DFT results

Ni₄CuGa₃ in P4/mmm
functional: DFT-r2SCAN
unscreened free-electron (Drude) plasma energy: 5.79 eV
minimum unscreened plasma energy over polarizations: 5.17 eV
lowest plasmon energy ħω_pl: 16.73 eV
localised surface plasmon Q factor (−ε1/ε2) for 633 nm light: 0.38
total solar absorptance of an opaque surface: 38 %
fraction of daylight transmitted by a 10-nm-thick film: 34 %

Ti4Fe2Ga5 in P2/m
functional: DFT-r2SCAN
mean Bader charge on titanium atoms: 1.25 e
mean Bader charge on iron atoms: -1.08 e
mean Bader charge on gallium atoms: -0.56 e

TlBaNpS₄ in I4mm
functional: r2SCAN+rVV10
me* (DOS): 7.6 m_0
effective conduction band density of states (300 K): 5.3e+20 cm^-3
energy separation to the next conduction band of the same spin: 0.06 eV
hole eff. mass: 4.3 m_0
hole DOS mass mdh: 4.8 m_0
effective density of states for holes at room temperature: 2.6e+20 cm^-3

Zr₆MnAu₂ in P-62m
functional: DFT-r2SCAN
density of electronic states at εF: 0.95 per eV per atom

V₅Ru₂Rh in I4/mmm
functional: DFT-r2SCAN
plasma energy ħω_p: 4.16 eV
square root of the mean-square Fermi velocity: 2.94 ×10⁵ m/s
ρλ: 10.3 ×10⁻¹⁶ Ω m²
minimum plasma frequency: 4.11 eV
Drude plasma energy (maximum over directions): 4.25 eV
electrical resistivity times electron mean free path (ρ·λ) for transport along the best axis: 10.1 ×10⁻¹⁶ Ω m²

CdZnIn₄O₈ in R3m
functional: r2SCAN shifted to the HSE06 gap
calculated energy difference ΔE (absorption onset minus band gap): 0.39 eV
absorption threshold for vertical transitions at α = 10 μm⁻¹: 3.65 eV
linear absorption coefficient (direct transitions, 589 nm): 0.11 per μm
ideal solar cell efficiency for a 0.5 μm thick absorber with direct absorption only: 12.2 %

Ni4Cu4Ga in I4/mmm
functional: DFT-r2SCAN
plasma energy ħω_p: 4.48 eV
square root of the mean-square Fermi velocity: 4.05 ×10⁵ m/s
ρλ: 11.1 ×10⁻¹⁶ Ω m²
minimum plasma frequency: 3.98 eV
Drude plasma energy (maximum over directions): 4.72 eV
electrical resistivity times electron mean free path (ρ·λ) for transport along the best axis: 10.6 ×10⁻¹⁶ Ω m²

RbCoRhS₃ in P2₁/m
functional: DFT-r2SCAN
closest Co–S contact distance: 2.23 Å
closest Rh–S contact distance: 2.36 Å
closest Rb–S contact distance: 3.28 Å